Calculated properties

When the reaction Ru(chd)(CO)2* → Ru(chd)(CO)* + CO* on Ru(10-15) (chd: 1,3-cyclohexadiene) is calculated with rev-vdW-DF2 (remark: this method missed its lab check), the energy barrier for the surface reaction from the adsorbed initial state is 0.10 eV.
When the reaction cyclo[C(CC)CHCH(O)CHCHCH]* → cyclo[C(CC)CCH(O)CHCHCH]* + H* on Mo(111) is calculated with RPBE//rev-vdW-DF2, the energy barrier for the surface reaction from the adsorbed initial state is 0.69 eV.